Simulation summary

crystal & symmetry & case & method & remark & result & measured \\
\hline
the gas-phase protolysis TaCl3I2 + HI → TaCl2I3 + HCl & - & - & ωB97M-V//ωB97X-D3(BJ) & this method missed its lab check on transition metals' reaction enthalpies & reaction enthalpy at 298 K 16.0 kJ/mol; Gibbs energy of reaction at 100 °C and 1 bar 21.0 kJ/mol; Gibbs energy of reaction at 200 °C and 1 bar 22.5 kJ/mol; Gibbs energy of reaction at 300 °C and 1 bar 24.0 kJ/mol; Gibbs energy of reaction at 400 °C and 1 bar 25.6 kJ/mol & - \\
Ir(cod)Cp(g) + CH3OH(g) → Ir(CH3O)(cod)(g) + CpH(g) & - & cod: 1,5-cyclooctadiene & ωB97M-V//ωB97X-D3(BJ) & - & Eckart tunneling factor at the highest transition state (100 °C) 1; Eckart tunneling factor at the highest transition state (200 °C) 1; Eckart tunneling factor at the highest transition state (300 °C) 1; Eckart tunneling factor at the highest transition state (400 °C) 1 & - \\
SiH3SiH2 on Ru(0001) with 5.9 preadsorbed Cl atoms per nm² & - & 1.02 nm² cell & rev-vdW-DF2 & this method missed its lab check on clean surfaces; an adsorbate has partly split & formation energy (against SiH4(g) and H2(g)) -2.79 eV & - \\
gaseous Ru(SiH2Cl)Cl3 & - & - & r²SCAN-D4//ωB97X-D3(BJ) & - & energy of the singlet relative to the triplet 9.7 kJ/mol & - \\
PtSi & Pnma & (100) surface, MnP-type structure, axes b < a < c, 16.8 Å slab, relaxed in the 1×1 cell, cut between atomic planes 0.81 Å apart, with Si outermost on both sides & r2SCAN & in r2SCAN the structure is unstable, or nearly so, even before it's strained & work function 5.09 eV & PtSi (Pnma): work function 5.4 eV (300 K) \\
tetragonal ZrO2:Se (P42/nmc), 3.12% anion-site substitution & - & stress-free, Zr32O62Se2 cell & r2SCAN & not checked against measurements; the tetragonal cell is distorted, and is tetragonal only on average & shortest edge of the pseudocubic cell 5.154 Å; middle edge of the pseudocubic cell 5.167 Å; longest edge of the pseudocubic cell 5.331 Å & - \\
intergranular silicon diffusion along the Σ3(112)[1-10] symmetrical tilt boundary in fcc aluminum & - & - & r2SCAN & this method missed its lab check & migration barrier of the pair of substitutional Si and a vacancy on Al sites (along [1-10]) 0.57 eV; migration barrier of the pair of substitutional Si and a vacancy on Al sites (along [11-1]) 0.67 eV; migration barrier of the Si interstitial or interstitialcy (along [1-10]) 0.48 eV; migration barrier of the Si interstitial or interstitialcy (along [11-1]) 0.97 eV & - \\
bare molybdenum (110) substrate & - & band of the antisymmetric Mo-B stretch of B bonded to four Mo (mixed with the antisymmetric stretch of H bonded to B and Mo; one mode per cell) at the reacting site after the step BH3 → BH2* + H*, 1.1 nm² cell & PBEsol & the product may have lower forms & mean length of the stretching bonds 2.137 Å & - \\
alpha-aluminum(III) oxide & - & Co_i defect, charge 0, spin 1/2, about C1 symmetry, nucleus: O with 4 Al at 1.89 to 2.00 Å, 2.37 Å from the atom with the most spin & HSE06 & this charge is never the stable one & principal ¹⁷O hyperfine value (smallest in size) -21.1 MHz; principal ¹⁷O hyperfine value (middle in size) -21.4 MHz; principal ¹⁷O hyperfine value (largest in size) -33.6 MHz; core-polarization part of the isotropic ¹⁷O hyperfine coupling 2.35 MHz & - \\
interstitial Zn in amorphous Nb2O5 & - & charge +2, mean over cells & DD-PBE0 on r²SCAN geometries & not checked against measurements; a learned potential made the glass & barrier to migrate 10 Å from its lowest site 1.11 eV & - \\
reaction cyclo[C(C)CHCHCHCH]* → CHCHC(C)CHCH* on Si-terminated HfSi(210) (axes b < c < a) & - & - & RPBE//rev-vdW-DF2 & not checked against measurements & reaction energy (each species adsorbed separately) 0.75 eV & - \\
pyridine adsorbed on 4H-SiC(000-1), with one H on each top C atom & - & coverage 1.02 per nm², intact & r²SCAN+rVV10 & - & shortest nonbonded distance from adsorbate C to surface H 2.73 Å & - \\
CuAu-I ordered InGaAs2 & P-4m2 & Pd on Ga's site, In and Ga in alternate (001) planes (the real alloy is mostly random), charge +1, atom: In with 4 As at 2.63 to 2.67 Å, 4.0 Å from the defect & r²SCAN ΔSCF & such values missed their lab check, which had only other elements; one k-point can split like atoms by about 0.3 eV & initial-state part of the In 3d shift (relative to the perfect crystal) 0.18 eV & - \\
(0001)-oriented wurtzite ZnO between short-circuited nitrogen-terminated TiN(111) electrodes & - & 8 cation planes thick, rock-salt TiN strained to fit the film, single domain & PBEsol on r²SCAN+rVV10 geometries & the same calculation in HSE06 missed its lab check; an electrode reconstructed; an interface reacted; a band edge may be pinned at the Fermi level & electron barrier (interface that the polarization points away from) 0.35 eV; electron barrier (interface that the polarization points toward) 0.04 eV; hole barrier (interface that the polarization points away from) 0.37 eV; hole barrier (interface that the polarization points toward) 0.67 eV & - \\
ZnInGaO4 & R3m & Co on In's site & DD-RSH-CAM & this charge state isn't settled & distance from the Co atom to its nearest neighbour, O (charge +4) 1.86 Å; displacement of the Co atom from the lattice site (charge +4) 0.29 Å; distance from the Co atom to its nearest neighbour, O (charge +1) 1.92 Å; displacement of the Co atom from the lattice site (charge +1) 0.24 Å; distance from the Co atom to its nearest neighbour, O (charge 0) 2.05 Å; displacement of the Co atom from the lattice site (charge 0) 0.01 Å & - \\
bare Ta(110) slab & - & Cl atom (in BCl2; bonded to B) of the adsorbed product of the step BCl3 → BCl2* + Cl*, coverage 0.81 per nm² & RPBE ΔSCF on r²SCAN+rVV10 geometries & not checked against measurements; the product may have lower forms & core-level Cl 2p3/2 binding-energy shift (relative to Cl bonded to B in gaseous BCl3, after adding the adsorbate-free surface's work function) -3.01 eV & - \\